Computed values

* Br3 Rb1 V1, (10-10) slab, ca. 13 Å thick, outermost rubidium exchanged for potassium: HSE06 largest spin moment on one atom 2.662 μB
* ZrVS4 (Pc), (010) surface, 6.0 Å film: HSE03 largest spin moment on one atom 1.156 μB
* Cl6 Mn1 Na2 Pb1 (R3): PBEsol largest spin moment on one atom 4.418 μB
* Hf2NiAg3 (P4mm), (110) surface, 7.2 Å film: r2SCAN (remark: doubtful: a missing or small moment may come from starting with too little spin, or none) largest spin moment on one atom 0.001 μB
* Cu2 Li2 O6 Te1 (C2/m): optPBE-vdW largest spin moment on one atom 0.542 μB
* Br4 Cs5 H1 (Fmmm), Se on the Br site (site 2 of 2), 1 in every 12 substituted: HSE06 largest spin moment on one atom 0.743 μB
* delafossite CuAlO2 (R-3m), Re substituting for Cu, 1 in 16: r2SCAN (remark: doubtful) largest spin moment on one atom 1.988 μB
* FePd2O6 (P-31m), sheet, 3 layers: r2SCAN+rVV10 (remark: doubtful) largest spin moment on one atom 3.453 μB
* Pt1 S8 Sn2 V1 (Cm), free-standing 2D crystal, 2-layer: LDA largest spin moment on one atom 0.991 μB
* Cu1 Mg2 O6 Te1 (P1): mBJ largest spin moment on one atom 0.816 μB
* Ac2 Mn1 O2 Se2 (P-1): r2SCAN+rVV10 largest spin moment on one atom 4.161 μB
* Mg2NiO3 (P-3m1): BEEF-vdW largest spin moment on one atom 1.552 μB